{"compound": "triclinic actinium sulfide (AcS2)", "space_group": "P-1", "system": "start: r²SCAN", "method": "derived from DFT (r²SCAN)", "energy gap Eg of the r²SCAN calculation used as input to G₀W₀ [eV]": 0.98}
{"compound": "triclinic nickel cobalt tin oxide (NiCoSnO5)", "space_group": "P-1", "method": "r²SCAN+U+rVV10", "D_calc [g/cm³]": 6.62, "energy relative to competing phases [meV atom⁻¹]": 94}
{"compound": "rhombohedral lanthanum titanium osmium oxide (La13Ti10OsO42)", "space_group": "R3", "method": "r²SCAN+U", "D_calc [g/cm³]": 6.38, "energy relative to competing phases [meV atom⁻¹]": 29}
{"compound": "hexagonal Zr-Ti-Mn compound Zr3Ti2Mn3", "space_group": "P63/mmc", "method": "r²SCAN", "D_calc [g/cm³]": 6.12, "energy relative to competing phases [meV atom⁻¹]": 110, "cohesive energy [eV/atom]": 4.50, "electronic density of states at the Fermi level N(EF) [per eV per atom]": 0.64}
{"compound": "YSbSe4", "space_group": "Cc", "method": "r²SCAN+rVV10", "theoretical Eg^dir [eV]": 1.26}
{"compound": "trigonal AuCr2SbO4", "space_group": "P3", "method": "r²SCAN+U+rVV10", "net magnetization [μ_B/atom]": 0.00}
{"compound": "orthorhombic Cu4GeO4", "space_group": "Pcca", "method": "r²SCAN", "net magnetization [μ_B/atom]": 0.00}
{"compound": "monoclinic hafnium niobium carbide (Hf5NbC6)", "space_group": "C2/m", "method": "r²SCAN", "net magnetization [μ_B/atom]": 0.00}
{"compound": "monoclinic Lu-Co-Ru compound Lu2Co15Ru2", "space_group": "Cm", "method": "r²SCAN", "formation enthalpy [eV/atom]": -0.07}
{"compound": "trigonal Na-Ga-Sn compound NaGaSn7", "space_group": "P3m1", "method": "r²SCAN+rVV10", "V/N [A^3/atom]": 30.8}
{"compound": "HgC4F6", "space_group": "P-1", "method": "HSE06", "theoretical Eg^dir [eV]": 5.24}
{"compound": "orthorhombic chromium iron arsenide (CrFe3As3)", "space_group": "Pnma", "method": "r²SCAN+rVV10", "net magnetization [μ_B/atom]": 0.00}
{"compound": "orthorhombic manganese iron germanide (Mn2Fe3Ge3)", "space_group": "Cmcm", "system": "(100) facet", "method": "r²SCAN", "surface energy γ [J/m^2]": 1.34}
{"compound": "SrO2", "space_group": "C2", "method": "r²SCAN", "D_calc [g/cm³]": 4.34, "cohesive energy [eV/atom]": 4.35, "experimental value": "SrO2 (I4/mmm): density 4.78 g/cm³"}
{"compound": "monoclinic neodymium thulium osmium telluride (NdTm4OsTe4)", "space_group": "Cm", "method": "r²SCAN+rVV10", "remark": "4f moments left out; the magnetic order is undecided", "net magnetization [μ_B/atom]": 0.09}
{"compound": "monoclinic nickel palladium silicide (NiPd3Si4)", "space_group": "P21/m", "method": "r²SCAN", "V/N [A^3/atom]": 14.1}